Computed values

InAl3As4 in P-43m, Zn on In's site, an ordered alloy by HSE (remark: not checked against measurements) → highest stable charge state 0.00 e, lower end of the stable charge-state range -1 e
AlGaSb2 in P-4m2, Zr atom occupying an Al lattice site, chemically ordered alloy by HSE (remark: this method missed its lab check) → highest stable charge state 1 e, lower end of the stable charge-state range 0.00 e